First-principles data

With SevenNet-l3i5 (machine-learned potential), we obtain for AlHfZrNbO8 in I-4 (remark: doubtful: the cell and its end members may not have kept one structure) a ΔH_mix relative to AlZr2NbO8 (I-4) and AlHf2NbO8 (I-4) of 1.479 meV per atom.